First-principles data

optB88-vdW predicts that Ga$_4$InAgTe$_2$S$_2$Se$_4$ (space group P2, #3) has an enthalpy of mixing ΔH$_{mix}$ from the P-42m end members AgInGa$_4$S$_4$Se$_4$ and AgInGa$_4$Te$_4$Se$_4$ of -1.002 meV per atom.